First-principles data

With r2SCANh, we obtain for TiTaO3N (P212121) an electronic permittivity of 7.15, a lowest optical vibration at Γ of 94 cm⁻¹ and a highest vibration at Γ, with the longitudinal shift of 864 cm⁻¹.
Calculations on Bi1 Cs1 Sn1 (C222_1) with r2SCAN yield a bulk modulus of 12 GPa.
With r2SCAN+rVV10, we obtain for As1 Pa1 Se1 (P4/nmm) a shear modulus of 54 GPa and a Young's modulus of 135 GPa.
With r2SCAN, we obtain for Ir1 P1 Te1 (P2_13) a shear modulus of 113 GPa and a Young's modulus of 278 GPa.